Simulation summary

N dangling bond (backed by two Si) with added H near the interface of Si$_3$N$_4$ on the polar faces of Al$_{0.25}$Ga$_{0.75}$N, 5.3 Å inside a-Si$_3$N$_4$, from interface 1, the metal face (0001) of Al$_{0.25}$Ga$_{0.75}$N against Si$_3$N$_4$ by r²SCAN (remark: one site in one model; a lower structure may be missing; a form with H as a separate proton is probably lower; not checked against measurements) => E$_B$ for H relative to H_i 5.7 Å into a-Si$_3$N$_4$ (E$_F$ at Al$_{0.25}$Ga$_{0.75}$N VBM, E$_B$ > 0 bound) -0.66 eV